| Compound | Symmetry | Method | Result | expt. |
|---|---|---|---|---|
| LaCuBi2 | P4/nmm | r²SCAN | density 9.57 g/cm³; E_compound − E_competing phases 22 meV atom⁻¹; cohesive energy Ec 3.73 eV/atom; N(EF) 0.30 per eV per atom | - |
| spinel LiCoNbO4 | - | r²SCAN+U | density 4.69 g/cm³; E_compound − E_competing phases 39 meV atom⁻¹ | - |
| LaRe4Sb12 | Im-3 | r²SCAN | density 9.11 g/cm³; E_compound − E_competing phases 167 meV atom⁻¹; cohesive energy Ec 3.82 eV/atom; N(EF) 0.68 per eV per atom | - |
| TlAl(SO4)2 | R-3m | r²SCAN | density 4.12 g/cm³; E_compound − E_competing phases 50 meV atom⁻¹; cohesive energy Ec 4.67 eV/atom | - |
| Ba3SiO | Pnma | r²SCAN+rVV10 | density 4.99 g/cm³; E_compound − E_competing phases -32 meV atom⁻¹; cohesive energy Ec 4.32 eV/atom | - |
| TeO2 | P62 | r²SCAN | density 4.89 g/cm³; cohesive energy Ec 3.62 eV/atom | TeO2 (P41212): cohesive energy 3.57 eV per atom (heats of formation); TeO2 (paratellurite, P41212): density 6 g/cm³ (293 K) |
| SiP2ON4 | Pbam | r²SCAN | density 3.51 g/cm³; E_compound − E_competing phases 89 meV atom⁻¹; cohesive energy Ec 5.13 eV/atom | - |
| FeBe4Si | F-43m | GGA-PBE | density 3.99 g/cm³; E_compound − E_competing phases -63 meV atom⁻¹; cohesive energy Ec 4.31 eV/atom | - |
| Y2MgSeS3 | Cmcm | r²SCAN | density 3.10 g/cm³; E_compound − E_competing phases 97 meV atom⁻¹; cohesive energy Ec 5.10 eV/atom | - |
| Mn2CoH7 | Imm2 | r²SCAN | density 3.76 g/cm³; E_compound − E_competing phases 34 meV atom⁻¹; cohesive energy Ec 2.79 eV/atom | - |
| LiNi2MnO4 | Cmce | r²SCAN+U | density 5.59 g/cm³; E_compound − E_competing phases 4 meV atom⁻¹ | - |
| Ta3Co3B2P | P-62m | r²SCAN | density 12.48 g/cm³; E_compound − E_competing phases 32 meV atom⁻¹; cohesive energy Ec 6.62 eV/atom; N(EF) 0.46 per eV per atom | - |
| NaNiO2 | P2/c | r²SCAN | density 4.84 g/cm³; E_compound − E_competing phases 12 meV atom⁻¹; cohesive energy Ec 4.24 eV/atom | NaNiO2 (monoclinic low-temperature form, C2/m): density 4.72 g/cm³ |
| Cs3AgTe2 | R-3c | r²SCAN | density 3.93 g/cm³; cohesive energy Ec 2.58 eV/atom | - |
| LiCo3S4 | I-42m | r²SCAN | density 3.60 g/cm³; E_compound − E_competing phases 84 meV atom⁻¹; cohesive energy Ec 4.07 eV/atom; N(EF) 0.33 per eV per atom | - |
| Ba2MnSbO6 | Fm-3m | GGA-PBE | density 6.69 g/cm³; E_compound − E_competing phases 70 meV atom⁻¹; cohesive energy Ec 5.03 eV/atom; N(EF) 0.09 per eV per atom | - |
| BaSb2 | P21/m | r²SCAN | density 5.82 g/cm³; E_compound − E_competing phases -2 meV atom⁻¹; cohesive energy Ec 3.27 eV/atom; N(EF) 0.07 per eV per atom | - |
| KZn2As4 | I4/mmm | r²SCAN | density 4.47 g/cm³; cohesive energy Ec 2.41 eV/atom; N(EF) 0.29 per eV per atom | - |
| Fe2B3O6(OH)2 | Cm | r²SCAN+U | density 4.03 g/cm³; E_compound − E_competing phases 55 meV atom⁻¹ | - |
| K2BaWO5 | P4/n | GGA-PBE | density 5.05 g/cm³; E_compound − E_competing phases 49 meV atom⁻¹; cohesive energy Ec 5.31 eV/atom | - |
| defect chalcopyrite HgIn2Te4 | I-4 | r²SCAN+rVV10 | density 6.35 g/cm³; E_compound − E_competing phases -16 meV atom⁻¹; cohesive energy Ec 2.67 eV/atom | density 6.3 g/cm³ (defect chalcopyrite (uncertain)) |
| RbK2FeO4 | Fmm2 | r²SCAN | density 3.28 g/cm³; E_compound − E_competing phases 18 meV atom⁻¹; cohesive energy Ec 3.89 eV/atom | - |
| KGaCr2O8 | C2/m | r²SCAN | density 3.19 g/cm³; E_compound − E_competing phases -33 meV atom⁻¹; cohesive energy Ec 4.75 eV/atom | - |
| LiTaF6 | Fm-3m | GGA-PBE | density 3.96 g/cm³; E_compound − E_competing phases -100 meV atom⁻¹; cohesive energy Ec 5.35 eV/atom | - |
| Cs2MgSn4 | F-43m | r²SCAN | density 4.35 g/cm³; E_compound − E_competing phases 68 meV atom⁻¹; cohesive energy Ec 2.53 eV/atom | - |
| Cs2Ag3HfF12 | R-3m | r²SCAN | density 4.78 g/cm³; E_compound − E_competing phases 38 meV atom⁻¹; cohesive energy Ec 3.98 eV/atom | - |
| BaAuGa | P213 | r²SCAN | density 7.93 g/cm³; E_compound − E_competing phases -42 meV atom⁻¹; cohesive energy Ec 3.50 eV/atom; N(EF) 0.23 per eV per atom | - |
| YPd2Si2 | P4/nmm | r²SCAN | density 6.96 g/cm³; cohesive energy Ec 5.25 eV/atom; N(EF) 0.41 per eV per atom | - |
| Eu2Bi2Te2S3 | P-3m1 | r²SCAN+D3 | density 6.82 g/cm³; E_compound − E_competing phases 21 meV atom⁻¹; N(EF) 0.06 per eV per atom | - |
| K2Ti2O5 | Fdd2 | r²SCAN+U | density 2.50 g/cm³ | - |
| SrPtCd2 | Cmcm | r²SCAN | density 8.77 g/cm³; E_compound − E_competing phases -15 meV atom⁻¹; cohesive energy Ec 3.01 eV/atom; N(EF) 0.50 per eV per atom | - |
| WIrBeB3 | Pmc21 | r²SCAN | density 11.97 g/cm³; cohesive energy Ec 6.44 eV/atom; N(EF) 0.16 per eV per atom | - |